## INT2 for Zr–O cleavage by HF in the ZrO2 cluster model Zr(OH)3-OZr(OH)3 in aqueous solution, 2 further explicit waters, etchant at 1 mol/L, a path on which the metal first binds the new group; at this point: with the bond whole and a new group other than water on the metal
B3LYP-D4/C-PCM results
Zr-O distance (bond to the leaving group): 2.158 Å
Zr-F distance (new bond): 2.006 Å
angle between the new bond and the bond to the leaving group: 157 degrees